Calculated properties

rev-vdW-DF2 gives Ti₄CO [P2/m] a DOS within ~0.2 eV of E_F of 0.920 states/eV per atom.
HSE gives Hf₂Au₂CuZnAl₂ [P4̄m2] a DOS within ~0.2 eV of E_F of 0.290 states/eV per atom.
r²SCAN gives SrMgGa₃ [I4̄m2] a DOS within ~0.2 eV of E_F of 0.246 states/eV per atom.
r²SCAN predicts that Hf₂Mn [I4/mmm] (on the lattice of Ta2Mn) has a DOS within ~0.2 eV of E_F of 0.999 states/eV per atom and a mean magnitude of the group velocity on the Fermi surface of 3.336 10⁵ m/s.
BLYP gives Al₃Au₂Zn [P4/mmm] a DOS within ~0.2 eV of E_F of 0.267 states/eV per atom.
DFT-LDA predicts that VWAgPt [Pmmm] has a DOS within ~0.2 eV of E_F of 1.030 states/eV per atom and a mean magnitude of the group velocity on the Fermi surface of 3.265 10⁵ m/s.
MS-B86bl gives L12 TiCo₃ [Pm3̄m] (remark: doubtful) a DOS within ~0.2 eV of E_F of 0.833 states/eV per atom, a mean magnitude of the group velocity on the Fermi surface of 2.720 10⁵ m/s, a degree of spin polarisation around E_F of -92.24 % and a largest local magnetic moment (spin contribution) of 1.213 Bohr magnetons.
LAK gives MoAgNi₂ [I4/mmm] a DOS within ~0.2 eV of E_F of 1.044 states/eV per atom and a mean magnitude of the group velocity on the Fermi surface of 2.320 10⁵ m/s.
GGA-PBEsol gives TaTiW8 [P-1] a DOS within ~0.2 eV of E_F of 0.456 states/eV per atom.
MS2 gives SrAuIn₂Ge [I4mm] a DOS within ~0.2 eV of E_F of 0.260 states/eV per atom.
GGA-PBEsol gives VIr2Zn [P4/mmm] a DOS within ~0.2 eV of E_F of 0.750 states/eV per atom and a mean magnitude of the group velocity on the Fermi surface of 5.055 10⁵ m/s.
r2SCAN+D3(BJ)-ATM+SOC gives BaMg₃La₂ [P4/mmm] (-4.5% uniaxial strain along [110]) a DOS within ~0.2 eV of E_F of 0.888 states/eV per atom, an E(ε) − E(0) of 9.803 meV per atom and a σ_uniaxial (tensile > 0) of -2.050 GPa.
r²SCAN predicts that iron monophosphide [I4₁md] has a DOS within ~0.2 eV of E_F of 0.345 states/eV per atom, a mean magnitude of the group velocity on the Fermi surface of 4.639 10⁵ m/s, a degree of spin polarisation around E_F of -1.60 % and a largest local magnetic moment (spin contribution) of 1.547 Bohr magnetons. When FeP (MnP type, Pnma) is measured, the ordered moment is 0.41 μB (for Fe, double helix).
HSE predicts that B35 iron germanide (+3% biaxial strain in the (10-10) plane) has a DOS within ~0.2 eV of E_F of 0.312 states/eV per atom, a degree of spin polarisation around E_F of 0.02 %, a largest local magnetic moment (spin contribution) of 2.992 Bohr magnetons, an E(ε) − E(0) of 16.85 meV per atom and an average in-plane stress (tensile positive) of 5.561 GPa. When unstrained FeGe (hexagonal, P6/mmm) is measured, the ordered moment is 1.7 μB (for Fe, neutron diffraction).
rev-vdW-DF2 gives Sc₂Ge [P4/nmm] a DOS within ~0.2 eV of E_F of 0.775 states/eV per atom.
LDA+U gives V4SnO2Se [P-6m2] a DOS within ~0.2 eV of E_F of 0.471 states/eV per atom.
r²SCAN gives Sc₃ZnN [Pm3̄m] (remark: doubtful: the average over energy may be far from the value at the Fermi level itself, and can even change the other way) a DOS within ~0.2 eV of E_F of 0.614 states/eV per atom.
r2SCAN+SOC predicts that SrAg₂Zn [R3m] has a DOS within ~0.2 eV of E_F of 0.414 states/eV per atom and a mean magnitude of the group velocity on the Fermi surface of 7.879 10⁵ m/s.
HSE gives beta-tungsten monoboride [Cmcm] a DOS within ~0.2 eV of E_F of 0.315 states/eV per atom and a mean magnitude of the group velocity on the Fermi surface of 8.052 10⁵ m/s.
HISS+SOC gives AgCuSi [F-43m] a DOS within ~0.2 eV of E_F of 0.304 states/eV per atom and a mean magnitude of the group velocity on the Fermi surface of 13.38 10⁵ m/s.
r2SCAN+SOC predicts that TiCuAl₄ [Cmmm] has a DOS within ~0.2 eV of E_F of 0.454 states/eV per atom.
vdW-DF-cx gives Mg₃In [P6₃/mmc] a DOS within ~0.2 eV of E_F of 0.422 states/eV per atom.
SG4 predicts that Sc₂ZnSi₂ [P4/mbm] has a DOS within ~0.2 eV of E_F of 0.270 states/eV per atom.
HSE gives MgZr₃N [Pm3̄m] a DOS within ~0.2 eV of E_F of 0.355 states/eV per atom.
WC predicts that Ti₂TaNbN₄ [P3m1] has a DOS within ~0.2 eV of E_F of 0.417 states/eV per atom.
GGA-PBEsol predicts that CsCoS₂ [Immm] (-3.6% uniaxial strain along [001], other dimensions held) has a DOS within ~0.2 eV of E_F of 0.679 states/eV per atom, a degree of spin polarisation around E_F of -31.49 %, a largest local magnetic moment (spin contribution) of 0.456 Bohr magnetons, an E(ε) − E(0) of 3.113 meV per atom and a σ_uniaxial (tensile > 0) of -1.107 GPa.
r²SCAN predicts that rutile VO2 [P42/mnm] (-0.75% biaxial strain in the (110) plane) has a DOS within ~0.2 eV of E_F of 0.440 states/eV per atom, a degree of spin polarisation around E_F of 100 %, a largest local magnetic moment (spin contribution) of 0.960 Bohr magnetons, an E(ε) − E(0) of 2.184 meV per atom and an average in-plane stress (tensile positive) of -4.911 GPa.
r2SCAN+SOC gives BaRhGeSi₂ [I4mm] a DOS within ~0.2 eV of E_F of 0.392 states/eV per atom.
GGA-PBEsol predicts that Ca2RhNiGe2 [P-4m2] has a DOS within ~0.2 eV of E_F of 0.883 states/eV per atom, an arithmetic mean of the Voigt and Reuss shear moduli of 21.57 GPa, a Hill Young's modulus E_H of 58.04 GPa, an elastic stiffness coefficient c11 of 103.6 GPa, an elastic stiffness coefficient c12 of 21.20 GPa and an elastic stiffness coefficient c13 of 60.68 GPa.
N12-SX gives Y₂Pt₃NiAl₂ [P3m1] a DOS within ~0.2 eV of E_F of 0.424 states/eV per atom.
r2SCAN+rVV10 gives Re₂S₂SeTe [P3m1] a DOS within ~0.2 eV of E_F of 0.684 states/eV per atom.
GGA-PBEsol predicts that Heusler Fe₂GaV (-0.75% biaxial strain in the (001) plane) has a DOS within ~0.2 eV of E_F of 0.149 states/eV per atom, an E(ε) − E(0) of 1.763 meV per atom and an average in-plane stress (tensile positive) of -3.365 GPa.